Simulation summary

PdSb4 in No. 68 was studied in PET-OMat-S (machine-learned potential), where its frequency of the lowest Γ-point optical mode (negative values denote imaginary frequencies) equals 40.52 cm^-1.